Calculated properties

HSE06 on r2SCAN geometries run on amorphous InGaZnO4 of low density (4.75 g/cm³), O atom (bonded to 3 In at 2.12 to 2.19 Å), defect-free, quenched sample 1 (remark: such values missed their lab check; a learned potential made the glass) finished: nuclear quadrupole coupling constant C_Q of ¹⁷O = 5.46 MHz